{"compound": "Ba2(BO3)Br", "space_group": "#164", "method": "DFT (r2SCAN)", "root-mean-square displacement of barium along the c axis at 298 K [Å]": 0.102, "r.m.s. amplitude of thermal vibration of Ba transverse to the c-axis at T = 298 K [Å]": 0.097, "root-mean-square displacement of boron along the c axis at 298 K [Å]": 0.104, "r.m.s. amplitude of thermal vibration of B transverse to the c-axis at T = 298 K [Å]": 0.086, "root-mean-square displacement of oxygen along the c axis at 298 K [Å]": 0.131, "r.m.s. amplitude of thermal vibration of O transverse to the c-axis at T = 298 K [Å]": 0.098}
{"compound": "Cd4TeSeS2", "space_group": "#121", "method": "r2SCAN+rVV10", "root-mean-square displacement of cadmium along the c axis at 298 K [Å]": 0.145, "r.m.s. amplitude of thermal vibration of Cd transverse to the c-axis at T = 298 K [Å]": 0.144, "root-mean-square displacement of tellurium along the c axis at 298 K [Å]": 0.125, "r.m.s. amplitude of thermal vibration of Te transverse to the c-axis at T = 298 K [Å]": 0.129, "root-mean-square displacement of selenium along the c axis at 298 K [Å]": 0.121, "r.m.s. amplitude of thermal vibration of Se transverse to the c-axis at T = 298 K [Å]": 0.130}